Relaxed structures from a DFT study of these cases:
- C on Si's site with added H near the interface of Si3N4 on Si(001)
- C on Si's site near the interface of Si3N4 on Si(001)

They can include metastable forms and reference structures, such as a clean host or a free molecule. Learned potentials proposed many of the starting structures, and made any amorphous part.

A periodic cell (CH19N72Si162, net moment 1 μB), relaxed in HSE06:
254
Lattice="11.5491 0 0 0 11.5491 0 0.5542 0.4135 28.1478" pbc="T T T"
N 6.869 3.52 0.035
Si 6.557 8.932 0.029
N 11.41 4.998 0.114
N 6.543 10.619 0.118
H 0.089 5.971 0.269
N 4.045 3.93 0.469
N 4.151 0.206 0.573
Si 9.705 0.438 0.806
Si 9.922 4.534 0.981
Si 9.717 8.461 0.958
Si 2.49 3.451 1.148
Si 5.646 3.785 1.216
Si 2.544 11.505 1.236
Si 2.82 7.703 1.351
Si 5.638 11.391 1.411
Si 5.215 7.812 1.553
Si 9.96 2.345 2.223
Si 2.127 5.638 2.353
Si 9.77 6.37 2.371
Si 5.888 5.786 2.516
Si 9.633 10.182 2.489
Si 5.988 1.894 2.577
Si 2.166 9.62 2.586
Si 2.267 1.788 2.706
Si 5.717 9.655 2.935
Si 8.032 2.129 3.73
Si 0.179 6.021 3.704
Si 0.196 2.116 3.792
Si 7.879 6.02 3.775
Si 0.096 9.847 3.779
Si 3.967 5.742 3.893
Si 7.829 9.814 3.962
Si 4.144 1.901 4.06
Si 3.841 9.705 4.229
Si 7.927 4.046 5.122
Si 0.175 4.075 5.117
Si 0.158 0.19 5.201
Si 7.893 0.236 5.234
Si 0.157 7.883 5.153
Si 4.044 3.896 5.307
Si 3.946 7.666 5.325
Si 7.857 7.847 5.252
Si 4.002 0.092 5.502
Si 9.822 4.018 6.528
Si 9.805 0.139 6.616
Si 2.057 3.993 6.566
Si 6.018 3.993 6.566
Si 2.012 7.802 6.617
Si 5.933 7.794 6.603
Si 9.805 7.801 6.582
Si 6.012 0.148 6.691
Si 2.006 0.165 6.694
Si 9.805 2.113 7.931
Si 2.031 2.116 7.991
Si 5.973 2.109 7.986
Si 2.044 5.888 7.969
Si 5.966 5.888 7.969
Si 9.805 5.882 7.98
Si 2.054 9.723 7.973
Si 5.973 9.711 7.973
Si 9.8 9.721 7.964
Si 4.002 2.109 9.296
Si 7.9 2.109 9.331
Si 4.003 5.91 9.285
Si 4.013 9.71 9.287
Si 11.682 2.111 9.361
Si 7.865 5.876 9.354
Si 11.719 5.863 9.375
Si 7.878 9.689 9.352
Si 11.71 9.697 9.364
Si 4.01 11.664 10.562
Si 7.891 11.69 10.607
Si 11.703 11.685 10.63
Si 3.992 4.028 10.681
Si 4.007 7.794 10.699
Si 7.841 3.989 10.778
Si 11.735 3.988 10.8
Si 7.861 7.765 10.754
Si 11.72 7.766 10.758
Si 2.105 11.676 11.929
Si 5.935 11.688 11.894
Si 9.791 11.65 11.98
Si 5.847 3.965 12.116
Si 9.788 4.035 12.116
Si 2.115 7.759 12.126
Si 5.903 7.752 12.109
Si 9.787 7.753 12.119
Si 2.159 3.969 12.157
Si 9.799 2.034 13.296
Si 2.068 9.793 13.31
Si 5.968 9.803 13.26
Si 2.353 1.946 13.386
Si 5.661 1.952 13.355
Si 9.789 9.735 13.359
Si 5.858 5.844 13.586
Si 2.14 5.865 13.617
Si 9.79 5.896 13.609
C 4.016 1.824 14.423
Si 7.752 1.997 14.511
Si 4.037 10.028 14.542
Si 11.819 1.997 14.576
Si 7.85 9.732 14.675
Si 11.708 9.769 14.708
Si 7.795 5.839 14.937
H 4.02 2.794 14.96
Si 11.757 5.912 14.992
Si 4.008 5.906 15.147
Si 3.995 0.483 15.857
Si 4.098 8.224 15.941
Si 7.851 11.723 15.92
Si 11.634 11.725 16.013
Si 7.837 3.726 16.068
Si 11.734 3.775 16.084
Si 7.755 7.879 16.159
Si 11.838 7.981 16.246
Si 3.985 4.094 16.898
H 9.612 9.81 17.108
Si 2.012 0.313 17.326
Si 5.972 0.256 17.286
Si 9.682 0.683 17.268
Si 9.794 3.148 17.269
Si 9.739 8.322 17.302
Si 5.859 8.586 17.428
Si 2.365 8.718 17.375
Si 6.152 3.276 17.663
Si 1.81 3.367 17.748
N 5.928 10.225 18.073
N 2.163 10.315 18.198
N 6.23 1.601 18.432
N 1.653 1.688 18.451
N 2.779 7.47 18.534
N 5.637 7.478 18.752
N 9.812 4.007 18.856
H 6.42 6.853 18.903
H 11.59 7.238 18.888
H 6.576 10.219 18.865
N 6.665 4.375 18.961
N 1.324 4.574 18.955
N 4.025 5.145 19.446
Si 4.18 6.887 19.414
N 11.176 9.903 19.391
Si 9.965 11.161 19.371
Si 1.366 7.38 19.525
Si 9.862 8.728 19.609
Si 8.24 4.084 19.665
Si 1.29 10.197 19.738
Si 11.329 4.265 19.758
Si 0.814 1.394 20.016
N 8.809 10.09 20.123
N 10.709 0.885 20.177
Si 6.41 1.723 20.195
Si 5.389 4.343 20.202
Si 2.462 4.945 20.271
H 10.084 1.658 20.372
N 1.674 8.786 20.517
N 7.835 2.633 20.594
N 0.518 2.941 20.644
N 5.119 2.747 20.71
N 1.742 6.387 20.815
N 1.631 11.571 20.771
H 4.014 10.275 20.873
N 9.322 7.774 20.98
H 6.16 8.711 21.009
N 8.408 5.056 21.085
N 4.16 7.203 21.187
N 10.957 5.071 21.272
N 5.997 0.593 21.489
Si 2.586 7.771 21.519
H 6.53 5.823 21.63
Si 8.382 9.237 21.587
N 5.784 5.143 21.676
Si 9.608 6.162 21.685
N 6.653 9.265 21.706
N 3.089 4.412 21.809
N 4.006 10.423 21.881
Si 11.258 3.486 22.034
Si 8.322 3.589 21.98
Si 4.9 1.818 22.155
Si 4.281 5.735 22.215
Si 2.667 11.501 22.214
Si 5.72 10.602 22.28
N 3.186 1.602 22.352
N 9.797 2.761 22.361
H 11.598 8.752 22.48
Si 2.514 3.13 22.825
H 11.022 11.582 22.806
N 11.312 7.963 23.044
N 2.41 8.103 23.107
N 0.833 3.057 23.208
N 8.981 9.548 23.225
N 9.285 6.428 23.415
N 8.018 3.809 23.69
N 5.448 2.035 23.818
Si 9.823 8.09 23.822
N 2.097 10.863 23.787
N 10.892 11.536 23.814
N 8.232 0.949 23.866
Si 9.123 2.414 23.891
N 4.219 5.96 23.922
Si 1.115 7.441 23.931
N 6.068 10.828 23.994
N 1.371 5.802 24.109
H 4.421 7.934 24.245
Si 9.233 11.082 24.182
Si 2.667 9.275 24.304
Si 6.597 0.885 24.448
N 3.088 3.533 24.37
H 0.611 5.291 24.545
Si 8.398 5.324 24.473
N 4.299 8.842 24.681
Si 12.005 2.758 24.833
Si 2.835 5.206 24.755
Si 0.802 11.554 24.768
N 7.044 6.286 24.89
Si 5.492 5.639 25.021
N 10.298 2.528 25.053
Si 4.467 2.79 25.068
N 1.407 8.459 25.313
Si 5.565 9.774 25.276
N 1.302 1.493 25.531
N 10.102 8.405 25.544
N 5.232 4.137 25.788
N 11.958 4.09 25.905
N 8.805 10.831 25.854
N 9.119 4.883 26.007
N 11.89 10.728 26.141
N 6.579 1.002 26.191
Si 10.316 3.726 26.244
Si 11.662 9.052 26.248
N 3.93 1.723 26.314
N 6.986 8.83 26.278
Si 6.774 7.064 26.443
Si 8.821 9.22 26.35
N 2.82 5.332 26.497
N 4.76 10.573 26.517
N 5.197 6.511 26.57
Si 2.313 1.711 26.942
Si 5.042 0.624 27.001
H 4.042 10.03 26.974
Si 7.998 11.924 27.036
Si 4.446 5.054 27.075
Si 1.426 4.563 27.169
H 10.253 3.229 27.62
Si 8.586 5.072 27.677
N 7.793 6.573 27.692
Si 11.993 11.076 27.821
N 9.028 1.306 27.912
N 2.071 3.172 27.941
N 11.596 9.254 28.013
N 2.033 11.878 27.996
H 7.764 2.968 28.129
H 8.39 7.303 28.067
H 2.991 8.297 28.07
N 8.841 8.989 28.057

A periodic cell (CH19N72Si162, charge -1), relaxed in HSE06:
254
Lattice="11.5491 0 0 0 11.5491 0 0.5542 0.4135 28.1478" pbc="T T T"
N 6.878 3.531 0.03
Si 6.56 8.942 0.032
N 11.414 5.008 0.109
N 6.547 10.629 0.111
H 0.114 5.974 0.28
N 4.057 3.938 0.461
N 4.164 0.226 0.569
Si 9.712 0.447 0.803
Si 9.928 4.553 0.983
Si 9.72 8.468 0.961
Si 2.503 3.458 1.143
Si 5.658 3.8 1.214
Si 2.558 11.519 1.234
Si 2.848 7.72 1.352
Si 5.652 11.41 1.408
Si 5.238 7.829 1.568
Si 9.977 2.361 2.219
Si 2.156 5.652 2.348
Si 9.791 6.387 2.378
Si 5.915 5.802 2.522
Si 9.653 10.197 2.487
Si 6.009 1.914 2.577
Si 2.199 9.641 2.584
Si 2.29 1.803 2.705
Si 5.746 9.68 2.938
Si 8.056 2.154 3.735
Si 0.218 6.046 3.695
Si 0.223 2.145 3.787
Si 7.906 6.046 3.791
Si 0.133 9.881 3.765
Si 3.994 5.765 3.897
Si 7.857 9.841 3.971
Si 4.168 1.925 4.061
Si 3.871 9.734 4.232
Si 0.219 4.103 5.113
Si 7.966 4.071 5.135
Si 0.224 7.918 5.127
Si 0.201 0.221 5.195
Si 7.93 0.265 5.242
Si 4.081 3.922 5.313
Si 3.988 7.696 5.326
Si 7.903 7.88 5.27
Si 4.04 0.121 5.506
Si 9.876 4.051 6.529
Si 9.856 0.175 6.611
Si 2.097 4.023 6.575
Si 6.055 4.024 6.577
Si 2.061 7.839 6.625
Si 5.966 7.832 6.616
Si 9.895 7.846 6.552
Si 2.046 0.2 6.7
Si 6.048 0.183 6.699
Si 9.869 2.145 7.933
Si 9.893 5.943 7.949
Si 9.899 9.755 7.947
Si 2.083 2.148 8.006
Si 6.019 2.141 8
Si 2.1 5.923 7.975
Si 6.011 5.924 7.977
Si 2.114 9.763 7.986
Si 6.016 9.752 7.988
Si 4.051 2.146 9.321
Si 7.965 2.143 9.32
Si 4.047 5.937 9.311
Si 7.958 5.953 9.294
Si 7.971 9.698 9.295
Si 4.057 9.779 9.325
Si 0.192 2.147 9.384
Si 0.233 5.904 9.388
Si 0.241 9.773 9.399
Si 8.006 11.678 10.532
Si 4.081 0.182 10.632
Si 0.288 0.21 10.714
Si 4.057 4.053 10.72
Si 7.955 4.081 10.691
Si 4.044 7.841 10.705
Si 7.905 7.812 10.735
Si 0.265 4.024 10.821
Si 11.759 7.821 10.759
Si 6.093 0.18 11.825
Si 6.015 4.046 12.009
Si 9.861 11.675 11.968
Si 2.233 0.294 12.105
Si 9.847 4.062 12.101
Si 2.144 7.844 12.128
Si 5.945 7.818 12.105
Si 9.818 7.782 12.114
Si 2.221 4.01 12.223
Si 6.016 2.046 13.145
Si 9.868 2.055 13.281
Si 2.095 9.866 13.345
Si 5.986 9.884 13.254
Si 9.805 9.762 13.354
Si 5.892 5.875 13.529
Si 2.141 5.944 13.595
Si 9.804 5.914 13.599
Si 2.333 2.129 13.697
Si 7.881 2.016 14.461
Si 11.762 2.021 14.619
H 4.549 2.269 14.593
Si 4.057 10.129 14.575
Si 7.858 9.751 14.671
Si 11.71 9.788 14.715
Si 7.798 5.84 14.92
Si 11.759 5.925 14.991
Si 4.012 5.884 15.073
C 3.601 2.191 15.187
Si 4.088 8.245 15.932
Si 7.811 11.749 15.895
Si 7.814 3.714 16.046
Si 11.592 11.725 16.035
Si 3.871 0.504 16.076
Si 11.663 3.791 16.108
Si 7.746 7.876 16.136
Si 11.822 7.985 16.242
Si 3.817 3.599 16.512
H 9.597 9.813 17.134
Si 9.632 0.682 17.28
Si 9.739 3.151 17.273
Si 9.718 8.319 17.294
Si 5.942 11.765 17.313
Si 5.852 8.549 17.424
Si 2.335 8.691 17.385
Si 1.933 11.794 17.408
Si 6.101 3.184 17.61
Si 1.733 3.294 17.751
N 5.962 10.178 18.084
N 2.092 10.251 18.258
N 6.249 1.545 18.45
N 1.549 1.632 18.5
N 2.742 7.443 18.541
N 5.612 7.42 18.731
H 6.371 6.757 18.84
H 6.667 10.173 18.827
N 9.761 3.995 18.868
N 6.598 4.315 18.913
H 11.557 7.205 18.89
N 1.29 4.527 18.954
N 3.982 5.104 19.421
Si 4.148 6.839 19.393
N 11.113 9.894 19.434
Si 9.903 11.156 19.391
Si 1.331 7.345 19.53
Si 9.806 8.716 19.602
Si 8.179 4.066 19.65
Si 11.286 4.241 19.755
Si 1.226 10.154 19.783
Si 0.733 1.359 20.058
N 8.732 10.07 20.111
Si 6.385 1.694 20.198
Si 5.331 4.294 20.162
N 10.63 0.851 20.258
Si 2.438 4.905 20.253
H 10.012 1.628 20.457
N 1.613 8.739 20.548
N 7.786 2.633 20.611
N 5.069 2.7 20.689
N 0.46 2.92 20.659
N 1.716 6.343 20.812
N 1.568 11.536 20.812
H 3.984 10.246 20.882
N 9.284 7.767 20.983
H 6.12 8.683 21.034
N 8.36 5.056 21.068
N 4.133 7.168 21.173
N 10.918 5.067 21.267
N 5.976 0.572 21.5
Si 2.558 7.724 21.52
N 5.752 5.092 21.64
H 6.5 5.769 21.577
Si 8.341 9.223 21.588
Si 9.566 6.153 21.67
N 6.614 9.236 21.731
N 3.063 4.381 21.801
N 3.978 10.409 21.888
Si 11.223 3.494 22.042
Si 8.277 3.598 21.98
Si 4.867 1.797 22.148
Si 4.263 5.699 22.192
Si 2.635 11.48 22.222
Si 5.691 10.586 22.287
N 3.153 1.579 22.363
N 9.758 2.779 22.369
H 11.591 8.726 22.45
Si 2.486 3.113 22.825
H 11.012 11.58 22.805
N 11.303 7.963 23.048
N 2.403 8.08 23.11
N 0.804 3.056 23.214
N 8.962 9.547 23.22
N 9.264 6.428 23.405
N 7.983 3.817 23.698
N 5.429 2.028 23.809
Si 9.809 8.09 23.812
N 2.083 10.845 23.8
N 10.88 11.536 23.813
N 8.215 0.949 23.862
Si 9.093 2.423 23.894
N 4.211 5.941 23.903
Si 1.1 7.431 23.933
N 6.049 10.823 23.999
N 1.356 5.792 24.111
H 4.418 7.93 24.243
Si 9.22 11.083 24.174
Si 2.656 9.257 24.303
Si 6.58 0.882 24.44
N 3.069 3.523 24.367
H 0.599 5.278 24.55
Si 8.383 5.332 24.469
Si 2.826 5.197 24.745
N 4.289 8.834 24.686
Si 11.982 2.75 24.837
Si 0.79 11.547 24.77
N 7.031 6.295 24.886
Si 5.482 5.638 25.009
N 10.272 2.532 25.057
Si 4.455 2.788 25.059
N 1.397 8.445 25.317
Si 5.553 9.772 25.282
N 1.287 1.489 25.533
N 10.091 8.404 25.539
N 5.224 4.136 25.778
N 8.798 10.833 25.848
N 11.945 4.079 25.914
N 9.115 4.901 26.001
N 11.883 10.722 26.143
N 6.575 1.007 26.184
Si 10.299 3.732 26.244
Si 11.653 9.047 26.248
N 3.924 1.721 26.307
N 6.979 8.834 26.28
Si 8.815 9.223 26.346
Si 6.762 7.069 26.439
N 2.815 5.327 26.488
N 4.753 10.575 26.524
N 5.186 6.512 26.559
Si 2.309 1.711 26.939
Si 5.042 0.629 26.998
H 4.04 10.036 26.994
Si 7.999 11.931 27.028
Si 4.443 5.053 27.066
Si 1.424 4.562 27.167
H 10.217 3.247 27.622
Si 8.59 5.09 27.674
N 7.783 6.583 27.687
Si 11.997 11.074 27.823
N 9.035 1.308 27.905
N 2.076 3.174 27.94
N 11.599 9.251 28.014
N 2.038 11.88 27.996
H 7.773 2.979 28.125
H 8.375 7.317 28.064
H 3.028 8.321 28.069
N 8.843 8.996 28.055

A periodic cell (CH19N72Si162, net moment 1 μB), relaxed in HSE06:
254
Lattice="11.5491 0 0 0 11.5491 0 0.5542 0.4135 28.1478" pbc="T T T"
N 6.878 3.53 0.033
Si 6.559 8.942 0.028
N 11.417 5.008 0.112
N 6.547 10.629 0.114
H 0.103 5.98 0.263
N 4.054 3.94 0.464
N 4.162 0.223 0.571
Si 9.712 0.448 0.8
Si 9.928 4.553 0.98
Si 9.719 8.469 0.96
Si 2.501 3.458 1.142
Si 5.655 3.8 1.212
Si 2.556 11.518 1.233
Si 2.841 7.72 1.352
Si 5.65 11.408 1.407
Si 5.233 7.83 1.564
Si 9.975 2.362 2.216
Si 2.149 5.653 2.348
Si 9.787 6.388 2.375
Si 5.909 5.803 2.519
Si 9.648 10.198 2.486
Si 6.005 1.913 2.575
Si 2.191 9.639 2.584
Si 2.285 1.803 2.705
Si 5.74 9.678 2.937
Si 8.052 2.156 3.73
Si 0.209 6.048 3.697
Si 0.217 2.146 3.785
Si 7.9 6.049 3.787
Si 0.124 9.88 3.767
Si 3.988 5.767 3.893
Si 7.851 9.842 3.967
Si 4.164 1.927 4.058
Si 3.864 9.735 4.23
Si 0.209 4.105 5.111
Si 7.959 4.073 5.128
Si 0.209 7.919 5.133
Si 0.192 0.223 5.193
Si 7.923 0.267 5.236
Si 4.073 3.923 5.308
Si 3.979 7.696 5.323
Si 7.893 7.882 5.267
Si 4.031 0.122 5.502
Si 9.864 4.054 6.526
Si 9.845 0.178 6.608
Si 2.089 4.026 6.569
Si 6.047 4.028 6.568
Si 2.051 7.842 6.62
Si 5.957 7.835 6.612
Si 9.875 7.85 6.561
Si 2.038 0.202 6.694
Si 6.041 0.184 6.692
Si 9.858 2.147 7.929
Si 6.01 2.144 7.988
Si 2.069 2.152 7.997
Si 2.086 5.927 7.967
Si 5.999 5.925 7.972
Si 9.877 5.94 7.952
Si 2.101 9.766 7.979
Si 6.005 9.755 7.984
Si 9.882 9.764 7.954
Si 7.95 2.145 9.313
Si 4.04 2.151 9.304
Si 4.034 5.948 9.3
Si 7.938 5.956 9.299
Si 7.95 9.705 9.305
Si 4.044 9.777 9.316
Si 11.73 2.149 9.378
Si 0.222 5.908 9.382
Si 0.23 9.772 9.394
Si 7.99 11.693 10.544
Si 4.045 0.188 10.612
Si 0.27 0.209 10.701
Si 4.023 4.059 10.699
Si 7.948 4.075 10.693
Si 4.031 7.845 10.703
Si 7.896 7.815 10.742
Si 0.25 4.028 10.81
Si 11.752 7.822 10.755
Si 6.044 11.684 11.821
Si 5.973 4.119 11.994
Si 9.853 11.67 11.97
Si 2.21 0.284 12.093
Si 9.841 4.072 12.104
Si 2.134 7.844 12.125
Si 5.931 7.825 12.103
Si 9.815 7.783 12.111
Si 2.202 4.021 12.213
Si 6.229 2.08 13.026
Si 9.898 2.057 13.268
Si 2.087 9.862 13.342
Si 5.979 9.87 13.284
Si 9.807 9.759 13.355
Si 2.136 5.947 13.595
Si 5.888 5.904 13.556
Si 9.808 5.922 13.601
Si 2.343 2.128 13.666
Si 7.949 2.017 14.525
H 4.641 2.284 14.533
Si 11.783 2.021 14.629
Si 4.042 10.104 14.585
Si 7.868 9.741 14.675
Si 11.71 9.785 14.717
Si 7.808 5.852 14.924
Si 11.761 5.929 14.994
C 3.692 2.181 15.104
Si 4.003 5.883 15.079
Si 4.09 8.231 15.944
Si 7.822 11.724 15.916
Si 11.596 11.722 16.037
Si 3.893 0.5 16.058
Si 7.828 3.741 16.068
Si 11.672 3.796 16.11
Si 7.754 7.878 16.15
Si 11.825 7.986 16.247
Si 3.852 3.593 16.481
H 9.605 9.815 17.122
Si 9.643 0.683 17.293
Si 9.752 3.153 17.283
Si 9.728 8.324 17.304
Si 5.949 11.762 17.323
Si 5.856 8.545 17.431
Si 2.34 8.687 17.389
Si 1.941 11.798 17.404
Si 6.115 3.184 17.619
Si 1.746 3.29 17.748
N 5.96 10.176 18.086
N 2.106 10.256 18.247
N 6.255 1.546 18.449
N 1.562 1.632 18.493
N 2.748 7.436 18.535
N 5.615 7.417 18.732
N 9.773 3.995 18.868
N 6.607 4.314 18.913
N 1.306 4.522 18.945
H 6.388 6.776 18.872
H 11.565 7.202 18.884
H 6.64 10.168 18.852
N 3.99 5.097 19.413
Si 4.153 6.833 19.396
N 11.125 9.895 19.428
Si 9.914 11.155 19.404
Si 1.338 7.341 19.529
Si 9.816 8.719 19.611
Si 8.189 4.065 19.654
Si 11.299 4.241 19.757
Si 1.239 10.155 19.781
Si 0.748 1.36 20.061
N 8.745 10.073 20.118
Si 6.394 1.692 20.206
Si 5.337 4.292 20.166
N 10.644 0.856 20.253
Si 2.448 4.9 20.254
H 10.026 1.628 20.475
N 1.626 8.737 20.538
N 7.796 2.631 20.608
N 5.077 2.698 20.689
N 0.476 2.922 20.657
N 1.723 6.338 20.808
N 1.582 11.536 20.806
H 3.992 10.249 20.881
N 9.289 7.765 20.981
H 6.119 8.668 21.049
N 8.369 5.055 21.068
N 4.138 7.164 21.171
N 10.927 5.065 21.264
N 5.982 0.569 21.5
Si 2.564 7.723 21.52
N 5.759 5.093 21.639
H 6.51 5.767 21.58
Si 8.346 9.22 21.594
Si 9.576 6.152 21.673
N 6.62 9.235 21.73
N 3.074 4.378 21.8
N 3.984 10.406 21.888
Si 11.232 3.492 22.043
Si 8.286 3.596 21.981
Si 4.873 1.794 22.151
Si 4.27 5.697 22.197
Si 2.644 11.478 22.226
Si 5.697 10.582 22.29
N 3.159 1.578 22.361
N 9.767 2.775 22.365
H 11.593 8.738 22.469
Si 2.493 3.111 22.826
H 11.017 11.575 22.806
N 11.304 7.958 23.045
N 2.405 8.08 23.108
N 0.811 3.053 23.213
N 8.967 9.544 23.222
N 9.27 6.424 23.405
N 7.991 3.814 23.695
N 5.434 2.027 23.81
Si 9.813 8.087 23.817
N 2.085 10.844 23.799
N 10.884 11.533 23.814
N 8.219 0.947 23.861
Si 9.1 2.418 23.893
N 4.215 5.94 23.904
Si 1.102 7.428 23.933
N 6.053 10.822 24
N 1.36 5.788 24.106
H 4.421 7.93 24.243
Si 9.224 11.082 24.177
Si 2.658 9.255 24.305
Si 6.584 0.88 24.442
N 3.075 3.522 24.367
H 0.604 5.276 24.548
Si 8.386 5.329 24.471
Si 2.829 5.196 24.745
N 4.291 8.833 24.687
Si 11.986 2.749 24.838
Si 0.793 11.545 24.771
N 7.035 6.293 24.886
Si 5.486 5.636 25.011
N 10.277 2.53 25.055
Si 4.459 2.787 25.061
N 1.398 8.443 25.315
Si 5.555 9.77 25.283
N 1.291 1.488 25.532
N 10.094 8.402 25.541
N 5.227 4.134 25.78
N 8.8 10.832 25.85
N 11.947 4.08 25.912
N 9.116 4.897 26.002
N 11.886 10.72 26.144
N 6.576 1.005 26.185
Si 10.302 3.73 26.243
Si 11.656 9.045 26.249
N 3.926 1.72 26.308
N 6.98 8.833 26.281
Si 8.817 9.222 26.348
Si 6.765 7.067 26.439
N 2.816 5.327 26.487
N 4.755 10.573 26.525
N 5.188 6.511 26.559
Si 2.311 1.711 26.939
Si 5.042 0.627 26.999
H 4.034 10.036 26.984
Si 7.999 11.93 27.029
Si 4.444 5.053 27.066
Si 1.424 4.562 27.166
H 10.223 3.244 27.622
Si 8.589 5.087 27.674
N 7.784 6.581 27.689
Si 11.997 11.073 27.822
N 9.033 1.309 27.907
N 2.076 3.174 27.941
N 11.599 9.251 28.015
N 2.037 11.88 27.997
H 7.772 2.978 28.127
H 8.377 7.315 28.064
H 3.015 8.318 28.07
N 8.842 8.995 28.056
